Calculated properties

PBEsol ΔSCF on r²SCAN+rVV10 geometries predicts that a surface Y atom (bonded to 5 O, and to C of the adsorbate; 0.9 Å below the adsorbate-free surface's top heavy atom) beside reacted SiMe3Cl (split into C3H9Si (on O and Y) and Cl (on Y)) on clean Y<sub>2</sub>O<sub>3</sub>(111) (bixbyite, space group Ia-3) (adsorbed at a surface density of 0.52 × 10¹⁴ per cm²) (remark: its lab check passed, but had no case like this; its calibration, in a metal, may not carry over; other products may be lower; less sure for a transition metal in a compound) has an Y 3d5/2 core ionization energy (relative to the vacuum level of the surface with no adsorbate, calibrated using one experimental peak) of 161.03 eV.